Computed values

Q: What does r²SCAN on r²SCAN+rVV10 geometries give for the reaction Sc-O + HF → Sc-F + H-O of one molecule with one Sc-O bond in amorphous-phase Sc2O3 (single 2.18 Å bond chosen for low E_TS, 7 O around the attacked Sc and 4 Sc around the leaving O, whose other bonds make 98°, 104° and 143° with this one) (remark: the same calculation in r2SCAN+rVV10 missed its lab check on reaction energies; a learned potential made the glass; other bonds change too; the search is unsure in glasses with a metal; the molecule falls apart with no barrier; the attacked bond doesn't fully break)?
A: The Δ_rE relative to the infinitely separated molecule and glass, negative if exoergic is -1.10 eV.

Q: What does LAK on r²SCAN geometries give for β-Ga2O3:Nb (C2/m, [Nb] = 6.3×10²⁰ cm⁻³, on 1.67% of Ga sites) (ordered array of neutral impurities, 6 nearest-neighbor O, pure host's r2SCAN lattice, local symmetry C_s, spin-orbit coupling neglected) (remark: the same calculation in HSE06 missed its lab check; dopant states pin the Fermi level, so the carrier count is an estimate)?
A: The rigid-band electron optical mass along [100] of the dopant-free host at the same carrier concentration is 0.378 m_e, the conductivity effective mass along b for the undoped host with rigid bands filled to the same electron concentration is 0.373 m_e and the conductivity effective mass normal to a and b for the undoped host with rigid bands filled to the same electron concentration is 0.365 m_e.

Task: estimate the DFT-r2SCAN result for Li diffusion by exchange with a vacancy in platinum dialuminide (space group #225) (on the Al sublattice, in a pair with one Al vacancy) (remark: not checked against measurements; activation energies built on it missed their lab check).
Answer: migration barrier in all three dimensions 0.98 eV and maximum saddle-point energy of the dopant-moving jumps, with the lowest dopant–vacancy pair as zero 0.22 eV

Task: estimate the harmonic transition-state theory on rev-vdW-DF2 result for the reaction Hf(NH3)CpCl2* → Hf(NH2)CpCl2* + H* on Hf/N-terminated HfN(100) (remark: this method missed its lab check on barriers; the barrier may be too low, as DFT didn't follow the whole path).
Answer: log10 of the forward rate coefficient in s⁻¹ at 200 °C 7.6, log10 of the forward rate coefficient in s⁻¹ at 300 °C 8.5, log10 of the forward rate coefficient in s⁻¹ at 400 °C 9.2 and log10 of the reverse rate constant in s⁻¹ at 300 °C, per site at unit coverages -7.8

Task: estimate the r²SCAN ΔSCF on r²SCAN+rVV10 geometries result for an N atom (bonded to 2 C and Hf, and to Ni of the surface) of intact adsorbed HfCp(NMe2)3 on clean NiSi(010) slab (Miller indices referred to the Pnma cell with b shortest) (coverage = 0.44/nm2) (remark: not checked against measurements; the thin slab distorts; the surface is metastable, as it has a lower form).
Answer: core-level N 1s binding-energy shift (relative to N bonded to 2 C and Hf in gaseous HfCp(NMe2)3, a mean over 3 such atoms, after adding the adsorbate-free surface's work function) 0.70 eV, initial-state part of the N 1s shift (relative to N bonded to 2 C and Hf in gaseous HfCp(NMe2)3, a mean over 3 such atoms, after adding the adsorbate-free surface's work function) 2.76 eV and final-state (screening) part of the N 1s shift (relative to N bonded to 2 C and Hf in gaseous HfCp(NMe2)3, a mean over 3 such atoms, after adding the adsorbate-free surface's work function) -2.06 eV

Q: What does DFT-r2SCAN give for a N(As)-Cu(Ga) pair in zinc-blende gallium monoarsenide (space group #216) (most stable configuration of each charge state)?
A: The (1-/2-) double acceptor level above the valence band is 0.39 eV, the shift per unit pressure of the (-1/-2) defect level measured from the valence band edge, E_T − E_V is 5 meV/GPa and the linear pressure coefficient of E_CBM − ε(-1/-2) is 106 meV/GPa.

Task: estimate the r²SCAN+rVV10 + harmonic transition-state theory on rescaled rev-vdW-DF2 geometries and vibrations result for F out-diffusion at the W(110) surface (F coverage 10.5 atoms/nm² (6 per cell), most weakly bound atom moving from its most stable subsurface site (depth ≤ 2.15 Å) to its most stable surface site, the rest staying adsorbed) (remark: not checked against measurements; the saddle leads to a state with another adatom moved).
Answer: log₁₀(k/s⁻¹) at 200 °C 11.7, log₁₀(k/s⁻¹) at 300 °C 11.9 and log₁₀(k/s⁻¹) at 400 °C 12.0

Q: What does harmonic transition-state theory on r²SCAN+rVV10//rev-vdW-DF2 give for the reaction TaCp(CO)2* → TaCp(CO)* + CO* on N-terminated ε-TaN(10-11) (remark: the same calculation in rev-vdW-DF2 missed its lab check on barriers; a pose with a barely broken bond is lower)?
A: The log10 of the forward rate coefficient in s⁻¹ at 200 °C is 12.0, the log10 of the forward rate coefficient in s⁻¹ at 300 °C is 12.1 and the log10 of the forward rate coefficient in s⁻¹ at 400 °C is 12.2.

Task: estimate the r²SCAN molecular dynamics result for one impact of a neutral 50 eV Ar atom on a-SiO2 with 2.1 OSiMe3 nm⁻² and 2.1 OH nm⁻² (incidence along the surface normal, impact parameter 1.65 Å with respect to H at height 1.5 Å and 0.92 Å with respect to O at depth 1.2 Å, surface temperature 0 K, depth counted downward from the top host atom) (remark: the total energy wasn't well conserved; one trajectory, not a mean; a learned potential made the glass).
Answer: projectile kinetic energy at 26.2 fs 41.31 eV, projectile kinetic energy at 29.8 fs 32.89 eV, projectile kinetic energy at 73.1 fs 12.48 eV, projectile kinetic energy at 162.6 fs 3.93 eV, projectile kinetic energy at 278.9 fs 3.10 eV and projectile kinetic energy at 393.7 fs 3.08 eV

Q: What does DFT-r2SCAN give for an O atom (bonded to 3 Ga at 1.81 to 1.88 Å) in amorphous InGaO_x (In/Ga = 1/5) (non-defective cell, melt-quench realization 8) (remark: such values missed their lab check; a learned potential made the glass)?
A: The oxygen-17 quadrupolar coupling C_Q is 5.92 MHz and the asymmetry parameter of the nuclear quadrupole interaction is 0.11.

Q: What does DFT-r2SCAN give for interstitial F at the coincidence interface of C54 TiSi2(001) with N-terminated wurtzite AlN(000-1) (one solute atom per 0.79 nm², matched at 4:9 surface cells, rotated by 0.1°, AlN strained by 2.5% and 1.9%, with a the shortest axis and c the longest) (remark: this method missed its lab check; an idealized interface, with no sites tried inside the AlN; the fracture surfaces are metastable; a lower, rearranged form on a fracture surface isn't counted; the conductor would break within itself first)?
A: The change in ideal work of separation per segregant atom, Rice-Wang thermodynamic model, segregant on the TiSi2 fracture surface (negative if embrittling) is -1.81 eV and the change in interfacial work of separation ΔW_sep per area, solute on the TiSi2 side after fracture is -0.37 J/m2.

Q: What does r²SCAN+rVV10//rev-vdW-DF2 give for TiBr adsorbed on Al-terminated Al3Ti(110) precovered with 5.7 Al(CH3) per nm² (1.4 nm² cell) (remark: the same calculation in rev-vdW-DF2 missed its lab check on clean surfaces; the layer rearranges into a lower form than its reference; the program warned about an electronic state; the search may have missed a lower arrangement of the layer)?
A: The adsorption energy difference from the bare surface (positive if weaker) is -0.43 eV.

Task: estimate the HSE06 on r²SCAN geometries result for a Zn atom (bonded to 4 O; 2.85 Å from the defect) at interstitial H (charge -1; as a hydroxyl; nearest metals Ga at 2.5 Å, Zn at 2.6 Å, Zn at 2.6 Å, Zn at 2.9 Å and Ga at 2.9 Å) in amorphous multicomponent oxide with In, Ga and Zn cations in a mole ratio of 1:1:4 (remark: such values missed their lab check; a learned potential made the glass; it may ionize in a larger cell; metals trap two of the electrons, and in HSE06 such forms are almost never as stable as charge +1).
Answer: C_Q (e²qQ/h) of ⁶⁷Zn -10.5 MHz

Q: What does DFT-HSE06 give for the oxygen vacancy with an added fluorine atom near the interface of monoclinic HfO2(001) deposited on amorphous SiO2 (defect depth 0.7 Å from interface 1, host m-HfO2) (remark: one site in one model; not checked against measurements)?
A: The E_b(F) at constant q = +1 (vs. free F atom, E_b > 0 means bound) is 6.77 eV, the binding energy (positive if bound) relative to a free F atom (Fermi level at the VBM of monoclinic HfO2) is 2.86 eV and the binding energy (positive if bound) relative to a free F atom (Fermi level at mid-gap of monoclinic HfO2) is 5.70 eV.

Task: estimate the r²SCAN+rVV10 result for HfO2 (polar orthorhombic Pca2₁) doped with Sr on 6.25% of the cation sublattice and charge-balanced by vacancies on 3.12% of O sites ((001) film, 0% biaxial strain, one Hf30Sr2O62 SQS, lowest-barrier unconstrained switching path found, 32 f.u.) (remark: not checked against measurements).
Answer: energy barrier for polarization reversal 29.6 meV per formula unit

Q: What does HISS give for interstitial H defect near the a-SiO2/β-Ga2O3 interface with (010) orientation (host a-SiO2, depth from interface 2: 1.6 Å, bonded neighbors: 1 O at q = +1, 1 Ga at q = -1) (remark: one site in one model; a metastable level in HSE06; the H stays a proton, with its electrons on the stack's own atoms; its depth differs with its charge; the same calculation in HSE06 missed its lab check)?
A: The ε(0/-1) above the β-Ga2O3 valence band maximum is 3.63 eV.

Task: estimate the HISS result for the interstitial O2 molecule in InGaZnO4 (amorphous, low density, 4.75 g/cm³) (remark: a learned potential made the glass; not checked against measurements, and a related check on crystals missed).
Answer: spread (standard deviation) of the effective U across sites neighbouring voids 0.29 eV

Q: What does TASK on r²SCAN+rVV10 geometries give for Br-substituted 2H-MoSe2 (P63/mmc, 2.08% of Se replaced, N_Br = 6.7×10²⁰ cm⁻³) (ordered uncharged dopants in a bulk layered crystal, r2SCAN+rVV10-optimized lattice of the undoped material, spin-orbit effects ignored) (remark: not checked against measurements; its carriers are neither clearly free nor bound; the conduction band edge is ill-defined)?
A: The shift on doping of the fourth-lowest level into which the conduction band edge splits (majority spin) is 0.038 eV and the spectral weight of the fourth-lowest level into which the conduction band edge splits (majority spin) is 13 %.

Task: estimate the DFT-r2SCAN result for a Zn atom (bonded to 5 O; 3.45 Å from the defect) at an O vacancy (charge +2; the missing O was bonded to 2 In and 1 Zn; nearest metals Zn at 2.3 Å, In at 2.3 Å, In at 2.8 Å, In at 3.1 Å and In at 3.2 Å) in amorphous In-Ga-Zn oxide (In:Ga:Zn = 2:1:3) (remark: such values missed their lab check; a learned potential made the glass).
Answer: C_Q (e²qQ/h) of ⁶⁷Zn -8.5 MHz and asymmetry parameter of the nuclear quadrupole interaction 0.53

Q: What does DD-PBE0 on HSE06 geometries give for a Sn(Hf)-Sn(Hf) pair in monoclinic hafnium(IV) oxide (space group #14) (charge +1, spin 1/2, about C1 symmetry, nucleus: Hf with 7 O at 2.03 to 2.21 Å, 2.18 Å from the atom with the most spin) (remark: the isotropic part lacks core polarization)?
A: The isotropic component of the ¹⁷⁷Hf hyperfine tensor is -16.0 MHz and the ¹⁷⁷Hf anisotropic hyperfine parameter b (A∥ = a + 2b) is -0.65 MHz.

Q: What does DFT-r2SCAN give for an O atom (neighbours Ga at 1.76 Å (which has 3 O), Zn at 1.97 Å (4 O), Zn at 2.02 Å (5 O); 2.72 Å from the defect) at an O vacancy holding one H (charge +1; as H on metal; the missing O was bonded to 2 Ga and 1 Zn; nearest metals Ga at 1.7 Å, Zn at 2.1 Å, Ga at 2.4 Å, Zn at 3.5 Å and Zn at 3.6 Å) in amorphous multicomponent oxide with In, Ga and Zn cations in a mole ratio of 1:1:2 (remark: not checked against measurements; a learned potential made the glass; without the cell's charged background, about 0.2 eV higher per unit of positive charge; with the core hole its sign may differ)?
A: The O 1s BE shift (initial state only) vs. mean O BE of the defect-free film is 0.10 eV and the defect-induced initial-state shift in the O 1s binding energy of the same atom is 0.83 eV.

Task: estimate the B3LYP-D4/C-PCM with no outer waters result for the aqueous [Cu(C2H6O2)(H2O)2]⁺ ion (distorted T-shaped, singlet, ligand bound by 1 alcohol OH, protonated at alcohol O and coordinated alcohol O; ligand, in any protonation state: ethylene glycol).
Answer: highest harmonic vibrational frequency 3815 1/cm

Task: estimate the DD-PBE0 on HSE06 geometries result for a Rh(i) center in α-gallium mononitride (charge +2, spin 1/2, about Cs symmetry, nucleus: Ga with 4 N at 1.82 to 2.11 Å and 1 Rh at 2.30 Å, 2.3 Å from the atom with the most spin, mean of 2 alike).
Answer: e²qQ/h for ⁶⁹Ga -66.5 MHz and atomic spin population (Voronoi partitioning) -0.003 electrons

Task: estimate the DFT-r2SCAN result for a Cl(Mo) center in molybdenum (space group #229) (108-atom host supercell) (remark: not checked against measurements).
Answer: site preference energy over interstitial Cl (positive when the interstitial is less stable, any replaced atom going to the bulk) 3.00 eV

Q: What does B3LYP-D4/C-PCM give for the second transition state in the aqueous cleavage of the Si-H bond of SiH-H on an edge of a ten-atom cage cut from silicon and capped with H, as on a (100) face (a cluster model of silicon) by water (helped by NH3) (3 further explicit waters, etchant at 1 mol/L, associative path; at this point: Si-H breaks and H transfer)?
A: The Si–H distance to the leaving group is 1.944 angstrom and the imaginary frequency (absolute value) is 1096 1/cm.

Task: estimate the DFT-r2SCAN result for a Zr(Y)-F(O) pair in cubic yttrium sesquioxide (q = -2, 6-fold coordinated Y site, host Y–O bond lengths 2.25–2.33 Å) (remark: such values missed their lab check; the ground state's spin is unsure).
Answer: defect-induced change in the 1s binding energy of one oxygen atom 2.2 Å from the center of the defect (initial-state model, relative to the perfect crystal) -0.06 eV, defect-induced change in the 1s binding energy of one oxygen atom 2.6 Å from the center of the defect (initial-state model, relative to the perfect crystal) -0.81 eV, defect-induced change in the 1s binding energy of one oxygen atom 3.1 Å from the center of the defect (initial-state model, relative to the perfect crystal) -0.14 eV, defect-induced change in the 1s binding energy of one oxygen atom 3.3 Å from the center of the defect (initial-state model, relative to the perfect crystal) -0.66 eV, defect-induced change in the 1s binding energy of one oxygen atom 3.5 Å from the center of the defect (initial-state model, relative to the perfect crystal) -0.75 eV and defect-induced change in the 1s binding energy of one oxygen atom 3.6 Å from the center of the defect (initial-state model, relative to the perfect crystal) -0.67 eV

Q: What does HSE06 ΔSCF on r²SCAN+rVV10 geometries give for a surface N atom (bonded to H and 3 Si; donating an H bond to O; 2.1 Å below the adsorbate-free surface's top heavy atom) beside intact adsorbed AlCl3 on a-Si2N2O carrying 1.7 NH2, 3.4 OH and 3.4 NH groups per square nanometre (coverage = 0.85/nm2) (remark: its lab check passed, but had no case like this; one small patch, and a learned potential made the glass; the surface is metastable, as it has a lower form; a bond of the surface opens)?
A: The N 1s binding energy (referenced to the vacuum level of the adsorbate-free surface, calibrated to one measured line) is 404.03 eV and the N 1s binding energy shift relative to the substrate peak is 1.77 eV.

Task: estimate the r²SCAN+rVV10 on rescaled rev-vdW-DF2 geometries result for substitutional Nb on one Si site 4.5 Å below the Si-terminated IrSi(011) surface (indices refer to a cell with b < a < c) (remark: the same calculation in rev-vdW-DF2 missed its lab check on pure metals; a whole plane shifted sideways, so it may depend on the slab's size).
Answer: substitutional formation energy E_form (Nb supplied by solid niobium, Si removed to solid silicon) 1.16 eV

Task: estimate the DD-r²SCAN result for an O(i)-Va(Ge) pair in zinc-blende Si0.5Ge0.5 (ordered alloy, total magnetic moment 0 μB for q = 0 and 1 μB for q = -1, metastable configuration for q = -1) (remark: such values missed their lab check).
Answer: lattice relaxation energy in charge state 0, starting from the relaxed structure of charge state -1 0.13 eV, mean number of phonons emitted (Huang–Rhys factor) on relaxing in charge state 0 from the charge -1 geometry 11, accepting-mode phonon energy ħΩ for charge state 0, along the 0/-1 configuration coordinate 12 meV, lattice relaxation energy in charge state -1, starting from the relaxed structure of charge state 0 0.15 eV, mean number of phonons emitted (Huang–Rhys factor) on relaxing in charge state -1 from the charge 0 geometry 11 and accepting-mode phonon energy ħΩ for charge state -1, along the 0/-1 configuration coordinate 13 meV

Q: What does r²SCAN+rVV10 give for the reaction Si-O + H2 → Si-H + H-O of one molecule with one Si-O bond in amorphous-phase MgSiO3 (single typical site, bond length 1.68 Å, target Si coordination: 4 O, leaving O coordination: 2 Si and 1 Mg, angles to the bond at O: 90°, 154°) (remark: not checked against measurements; a learned potential made the glass; the search is unsure in glasses with a metal)?
A: The E(pre-reaction complex) − E(empty glass) − E(free molecule) is -0.08 eV.

Task: estimate the r²SCAN+rVV10 result for H2O2 adsorbed on bare hexagonal La2O3(0001) (coverage 0.83 per nm², intact) (remark: at best metastable, as a reacted form is lower in r2SCAN+rVV10).
Answer: shortest interfacial O-La bond, adsorbate O to substrate La 2.71 angstrom, shortest interfacial H-La bond, adsorbate H to substrate La 2.58 angstrom, shortest H···O hydrogen-bond distance in O-H···O, adsorbate as donor 1.56 angstrom, largest change in oxygen-hydrogen bond length on adsorption 0.057 angstrom and largest Δr(O–O) upon adsorption 0.012 angstrom

Task: estimate the ωB97M-V/SMD//B3LYP-D4 result for the aqueous cleavage of the Si-O bond of Si(OSiH3)(OH)2-OSiH3 (a cluster model of SiO2) by H3PO4 (2 further explicit waters, etchant at 1 mol/L, associative path) (remark: this method missed its lab check; the change with temperature is unreliable).
Answer: free energy of activation ΔG_act (80 °C, max. rise from reactants or any prior minimum) 79.3 kJ mol⁻¹, per-bond log10 TST rate (rate in s⁻¹) for 1 M etchant at T = 80 °C 1.1, free energy of activation ΔG_act (160 °C, max. rise from reactants or any prior minimum) 96.5 kJ mol⁻¹ and per-bond log10 TST rate (rate in s⁻¹) for 1 M etchant at T = 160 °C 1.3